Computed values

crystal & symmetry & system & method & remark & result \\
\hline
triclinic PtTeCl$_2$ & P$\bar{1}$ & - & rVV10 & doubtful & hole effective mass (harmonic mean over directions) 1.281 m_0 \\
tetragonal Ga$_4$AlP$_4$As & I$\bar{4}$m2 & - & DFT (r2SCAN) & - & hole effective mass (harmonic mean over directions) 0.256 m_0 \\
YSc4AlN6 & C2/m & - & HISS & - & hole effective mass (harmonic mean over directions) 0.380 m_0 \\
Cu2Ga4S6IBr & P1 & - & DFT (r2SCAN) & doubtful & hole effective mass (harmonic mean over directions) 1.182 m_0 \\
rhombohedral SrGeF & R$\bar{3}$m & - & DFT (r2SCAN) & - & hole effective mass (harmonic mean over directions) 0.870 m_0 \\
monoclinic Mo$_5$S$_7$SeTe$_2$ & Cm & - & rVV10 & - & hole effective mass (harmonic mean over directions) 0.979 m_0; Hill-averaged shear modulus G$_H$ 29.71 GPa; Hill Young's modulus E$_H$ 74.56 GPa; ν$_H$ 0.255 \\
orthorhombic Sr$_2$BaCa$_3$N$_2$Sb$_2$ & Fmmm & - & r²SCAN+D3(BJ)-ATM & - & hole effective mass (harmonic mean over directions) 0.266 m_0; mixing energy relative to SrCa$_2$NSb and SrBa$_2$NSb in the P4/mmm structure 26.40 meV/atom \\
orthorhombic hafnium oxide HfO$_2$ & Pbcn & - & DFT (PBEsol) & doubtful & hole effective mass (harmonic mean over directions) 2.938 m_0 \\
rhombohedral lead zinc telluride PbZnTe$_2$ & R3m & - & r²SCAN+D3(BJ) & - & hole effective mass (harmonic mean over directions) 0.410 m_0 \\
monoclinic Sn$_2$SiSeS$_3$ & Cm & - & TASK & - & hole effective mass (harmonic mean over directions) 0.327 m_0 \\
tetragonal Cs$_2$SnCl$_3$Br & I4mm & - & r²SCAN+SOC & - & hole effective mass (harmonic mean over directions) 0.235 m_0 \\
orthorhombic barium strontium aluminum sulfide BaSrAl$_4$S$_8$ & C222 & - & DFT (r2SCAN) & - & hole effective mass (harmonic mean over directions) 0.966 m_0; Hill-averaged shear modulus G$_H$ 22.74 GPa; Hill Young's modulus E$_H$ 56.95 GPa; mixing energy relative to BaAl$_2$S$_4$ and SrAl$_2$S$_4$ in the Cccm structure 1.862 meV/atom; ν$_H$ 0.252; polycrystalline longitudinal sound velocity 4.926 km/s \\
hexagonal tin oxide SnO$_2$ & P6$_3$/mmc & - & DFT (PBEsol) & doubtful & hole effective mass (harmonic mean over directions) 3.418 m_0 \\
monoclinic HfRe$_2$S$_3$Se$_2$Te & Cm & - & vdW-DF2 & - & hole effective mass (harmonic mean over directions) 1.575 m_0 \\
orthorhombic scandium silver tin sulfide ScAgSnS$_3$ & Cmcm & - & DFT (PBEsol) & - & hole effective mass (harmonic mean over directions) 0.681 m_0; Hill-averaged shear modulus G$_H$ 22.74 GPa; Hill Young's modulus E$_H$ 58.33 GPa; ν$_H$ 0.283; polycrystalline longitudinal sound velocity 3.979 km/s \\
tetragonal Cs$_2$GeI$_4$ & I4/mmm & - & DFT-LDA & - & hole effective mass (harmonic mean over directions) 0.155 m_0 \\
AgGaP2S6 & C2 & sheet, 2 layers & HSE06+D3 & doubtful & hole effective mass (harmonic mean over directions) 0.748 m_0 \\
BiSbSe3 & Pmn21 & sheet, 1 layer & HSEsol & doubtful & hole effective mass (harmonic mean over directions) 0.519 m_0 \\
triclinic BaAsP$_2$ & P$\bar{1}$ & - & DFT (r2SCAN) & - & hole effective mass (harmonic mean over directions) 0.665 m_0; Hill-averaged shear modulus G$_H$ 24.26 GPa; Hill Young's modulus E$_H$ 61.38 GPa; mixing energy relative to BaP$_3$ and BaAs$_3$ in the C2/m structure 12.33 meV/atom; ν$_H$ 0.265; polycrystalline longitudinal sound velocity 4.166 km/s \\
orthorhombic rubidium scandium gallium fluoride RbScGaF$_7$ & Amm2 & - & DFT (PBEsol) & doubtful & hole effective mass (harmonic mean over directions) 6.853 m_0 \\
monoclinic magnesium cadmium zinc oxide MgCdZn$_4$O$_6$ & C2/m & - & DFT (PBEsol) & - & hole effective mass (harmonic mean over directions) 0.992 m_0; Hill-averaged shear modulus G$_H$ 65.61 GPa; Hill Young's modulus E$_H$ 173.6 GPa; ν$_H$ 0.323; polycrystalline longitudinal sound velocity 6.136 km/s \\
orthorhombic beryllium zinc sulfide BeZnS$_2$ & Pmn2$_1$ & - & HLE17 & doubtful & hole effective mass (harmonic mean over directions) 0.904 m_0 \\
In3GaTeSeS2 & Pm & - & AM05 & - & hole effective mass (harmonic mean over directions) 0.501 m_0 \\
CsAuS2 & P4/mbm & - & DFT (r2SCAN) & - & hole effective mass (harmonic mean over directions) 1.174 m_0; Hill-averaged shear modulus G$_H$ 13.24 GPa; Hill Young's modulus E$_H$ 34.05 GPa; elastic constant C$_{11}$ 33.51 GPa; elastic constant C$_{12}$ 15.72 GPa; elastic constant C$_{13}$ 12.49 GPa \\
monoclinic cesium magnesium thallium telluride CsMgTlTe$_2$ & C2/m & - & EV93 & - & hole effective mass (harmonic mean over directions) 1.979 m_0 \\
tetragonal Li$_2$AcBS$_4$ & I$\bar{4}$2m & - & r²SCAN+D3(BJ)-ATM & - & hole effective mass (harmonic mean over directions) 0.777 m_0 \\
trigonal SrCuO$_6$I & P312 & - & HISS & - & hole effective mass (harmonic mean over directions) 2.282 m_0; highest spin magnetic moment among all atomic sites 1.139 μ_B \\
Ba2Sr2SeTe3 & Cmmm & - & AM05 & - & hole effective mass (harmonic mean over directions) 0.408 m_0; Hill-averaged shear modulus G$_H$ 20.09 GPa; Hill Young's modulus E$_H$ 50.26 GPa; highest phonon frequency at q = 0 for the cell used in the calculation 143.4 cm-1; mixing energy relative to Ba$_4$SeTe$_3$ and Sr$_4$SeTe$_3$ in the Cmmm structure 14.93 meV/atom; ν$_H$ 0.251 \\
orthorhombic scandium indium sulfide ScInS$_3$ & Cmc2$_1$ & 2D slab, 1L & r²SCAN+D3(BJ) & - & hole effective mass (harmonic mean over directions) 0.431 m_0 \\
orthorhombic Cs$_3$TaS$_2$Se$_2$ & Fmm2 & - & DFT-LDA & - & hole effective mass (harmonic mean over directions) 1.742 m_0 \\
monoclinic Bi$_4$Sb$_2$Se$_9$ & C2/m & - & rev-vdW-DF2 & doubtful: the gap is so narrow that the bands may be inverted & hole effective mass (harmonic mean over directions) 0.217 m_0 \\
monoclinic barium thorium copper selenide Ba$_2$ThCu$_2$Se$_5$ & C2/m & - & r²SCAN+D3(BJ)-ATM & - & hole effective mass (harmonic mean over directions) 0.587 m_0 \\